{"compound": "CuLu₃O₆", "space_group": "#2", "method": "r²SCAN+U", "formation energy [eV/atom]": -3.1}
{"compound": "ZnHg₂BaTe₄", "space_group": "#121", "method": "r²SCAN+rVV10", "volume [Å³ per atom]": 32}
{"compound": "Hf₄PdBa₅O₁₄", "space_group": "#83", "system": "(120) facet", "method": "r²SCAN+rVV10", "specific surface energy [J/m^2]": 1.4}
{"compound": "Bi₂Ti₂O₇ (bismuth pyrotitanate)", "space_group": "#145", "system": "(011̄4) facet", "method": "r2SCAN", "specific surface energy [J/m^2]": 0.7}
{"compound": "MoRb₃O₄", "space_group": "#14", "system": "temperature: 300", "method": "Boltzmann equation in r²SCAN+U", "mean relative phonon linewidth at 300 K (BTE, r2SCAN+U) [%]": 10.51}
{"compound": "LiZnCrP₂O₈", "space_group": "#143", "method": "r²SCAN+U", "volume [Å³ per atom]": 11}
{"compound": "NbSe₅", "space_group": "#63", "method": "rev-vdW-DF2", "volume [Å³ per atom]": 25}
{"compound": "MgPd3O7", "space_group": "R-3", "system": "wavelength: 193", "method": "HSE06 with independent particles, at long wavelengths", "static refractive index (HSE06, independent-particle approximation)": 2.51, "zero-frequency IPA birefringence from the HSE06 band structure": 0.394}
{"compound": "SnLu₄Ge₂O₁₂", "space_group": "#12", "method": "HSE06", "formation energy [eV/atom]": -2.8}
{"compound": "BiSrK", "space_group": "#62", "method": "r²SCAN+rVV10", "volume [Å³ per atom]": 41}
{"compound": "AlSi₄C₄N", "space_group": "#26", "method": "HSE06 with spin-orbit coupling where it matters, over all directions", "electron effective mass [m₀]": 0.46}
{"compound": "K₆O", "space_group": "#176", "method": "r2SCAN", "ratio of the second-largest to the largest principal plasma energy": 0.97, "solar absorptance αs (flat surface) [%]": 31, "visible light transmission (VLT) at 10 nm film thickness [%]": 90, "−Re(ε)/Im(ε) at a wavelength of 633 nm": 2.14, "reflectance at 633 nm [%]": 65, "polarization contrast in reflectance at 633 nm [points]": 10}
{"compound": "CaGa2P2", "space_group": "R-3m", "method": "HSE06+D3", "theoretical electronic band gap [eV]": 0.6}
{"compound": "Ba3GaN3", "space_group": "P21/c", "system": "temperature: 900, bands: hse06, carriers: electrons, doping: 19", "method": "AMSET without the carriers' screening of phonons (r²SCAN's bands fitted to HSE06's, with spin-orbit coupling)", "electron mobility at 900 K (AMSET) [cm² V⁻¹ s⁻¹]": 1, "AMSET-calculated n-type mobility at 900 K along the axis with the second-highest mobility [cm² V⁻¹ s⁻¹]": 1, "relative contribution of polar optical phonons to electron scattering in the pure crystal at 900 K [%]": 95, "intrinsic electron–polar-phonon scattering rate at 900 K [per ps]": 661.6, "AMSET carrier mobility at an n-type doping level of 10¹⁹ cm⁻³ and T = 900 K [cm² V⁻¹ s⁻¹]": 1, "σ (AMSET, ne = 10¹⁹ cm⁻³, T = 900 K) [S/cm]": 2}
{"compound": "Al5SiP4", "space_group": "R3m", "method": "r²SCAN, from the optical spectrum", "Drude plasma energy ħω_p [eV]": 2.71}
{"compound": "CaBeF₄ (calcium fluoroberyllate)", "space_group": "#88", "method": "DD-r²SCANH", "theoretical electronic band gap [eV]": 14.2}